First-principles data

amorphous SiO₂ with 4.1 OH groups/nm², N atom (bonded to 2 C and Zr, and to Si of the surface) of intact adsorbed Zr(NMe2)4, 0.69 nm⁻² coverage by PBEsol ΔSCF on r²SCAN+rVV10 geometries (remark: its lab check passed, but had no case like this; one small patch, and a learned potential made the glass; the surface is metastable, as it has a lower form; at best metastable, as a reacted form is lower) -> nitrogen 1s ionisation energy referred to the adsorbate-free surface's vacuum level after calibration against a single measured line 403.86 eV
NiAl(110) (clean surface), N atom (bonded to 2 C and Al, and to Al of the surface; one of 2 alike) of intact adsorbed Al(NMe2)3, 1.08 nm⁻² coverage by RPBE ΔSCF on r²SCAN+rVV10 geometries (remark: its lab check passed, but had no case like this) -> EB(N 1s) (EF = 0, calibrated to one experimental line) 398.52 eV